Task: estimate the LAK result for Mg2 S1 Te1 [Cm].
Answer: energy of mixing from MgTe and MgS in the P63mc structure 69.46 meV/atom